Calculated properties

(110) HfTi<sub>2</sub>C<sub>2</sub>N surface (I4mm), 4.4-Å-thick slab by HSE03+SOC (remark: doubtful) → work function 2.97 eV
Hf4AuSnN2 (P-6m2), (11-20) surface, 4.8 Å film by PBEsol → work function 3.60 eV
(001) HfTa<sub>6</sub>Mo<sub>2</sub> surface (C2/m), 9.4-Å-thick slab by HSE06 → work function 3.79 eV
YbF3, (010) film, about 10 Å thick, with H for the outermost F by HSE06 (remark: doubtful: this k-mesh is coarse for a metal) → work function 6.83 eV
Fe<sub>5</sub>Ni, (010) thin film, slab thickness ca. 15 Å, Miller indices {110} in the underlying cubic lattice, Cr substitution at the outermost Fe positions by r2SCAN (remark: doubtful: the result may owe much to the strain of another method's geometry) → work function 4.09 eV
(11-20) Ti<sub>2</sub>GaC surface (R3m), 7.6-Å-thick slab by r2SCAN → work function 2.95 eV
PdCuGa, (100) thin film, approximately 8 Å thick by vdW-DF3-opt2 → work function 4.76 eV
PdNi2Zn3 (P4/mmm), (110) surface, 3.9 Å film by PBEsol → work function 4.63 eV
Lu<sub>2</sub>SnCl<sub>2</sub> (P-3m1), two-dimensional crystal, 1-layer-thick film by rev-vdW-DF2 → work function 3.70 eV
Zr3C2O (C2/m), (010) surface, 14.7 Å film by HISS → work function 2.45 eV
(110) V<sub>4</sub>MoMn<sub>5</sub> surface (P4/mmm), 6.0-Å-thick slab by r2SCAN (remark: doubtful) → work function 4.77 eV
(100) MnFe<sub>7</sub> surface (I4/mmm), 9.9-Å-thick slab by vdW-DF2 → work function 4.67 eV
Zr4N3 (I4/mmm), (100) surface, 4.5 Å film by r2SCAN (remark: doubtful) → work function 2.49 eV
(10-10) SrPd<sub>2</sub>Al surface (R-3m), 10.0-Å-thick slab by r2SCAN+rVV10 → work function 3.38 eV
(110) TiTa<sub>2</sub>Ru<sub>4</sub>Al surface (P4/mmm), 6.6-Å-thick slab by HSE06 → work function 4.75 eV
LiMoOsAl (F-43m), (110) surface, 10.6 Å film by PBEsol → work function 4.18 eV
(010) ScTiGe<sub>4</sub> surface (Amm2), 3.7-Å-thick slab by HSE06 → work function 4.53 eV
(001) PdAsS surface (P2<sub>1</sub>3), 8.9-Å-thick slab by r2SCAN → work function 5.20 eV
(110) CrPt<sub>5</sub> surface (P4/mmm), 7.7-Å-thick slab by HSE06 → work function 5.20 eV
(110) RhCu<sub>8</sub> surface (I4/mmm), 16.1-Å-thick slab by PBEsol → work function 4.69 eV
(100) YPtZnAl<sub>2</sub> surface (I4mm), 12.2-Å-thick slab by r2SCAN → work function 4.27 eV
HfZr3N2 (Amm2), (010) surface, 11.4 Å film by r2SCAN+SOC → work function 3.32 eV
(010) Au<sub>3</sub>GeSb surface (P-1), 18.7-Å-thick slab by LDA → work function 4.70 eV
(010) Ag<sub>5</sub>Cu<sub>4</sub> surface (Fmmm), 4.0-Å-thick slab by HSE06 (remark: doubtful) → work function 4.36 eV
(110) Mg<sub>2</sub>PdBi surface (P4/mmm), 4.6-Å-thick slab by HSE06 → work function 3.82 eV
(110) RuPt<sub>2</sub>Ni<sub>2</sub>Al<sub>5</sub> surface (P4mm), 8.5-Å-thick slab by r2SCAN → work function 4.84 eV
(101) Hf<sub>4</sub>CoP surface (P4/mcc), 6.1-Å-thick slab by r2SCAN → work function 3.63 eV
(100) Cu<sub>2</sub>GaAsSe<sub>4</sub> surface (I-42m), 11.4-Å-thick slab by HSE06 → work function 5.98 eV
(100) RhCu<sub>5</sub> surface (Cmmm), 7.3-Å-thick slab by r2SCAN → work function 4.75 eV
(001) TiV<sub>3</sub> surface (Cmcm), 6.3-Å-thick slab by MVS → work function 4.83 eV
SiP, neutral missing P atom (VP) in a sheet, simulation box of 64 atoms by LDA → work function 5.47 eV
(110) CaRu<sub>2</sub>Ga<sub>3</sub> surface (Cmcm), 18.1-Å-thick slab by r2SCAN → work function 3.84 eV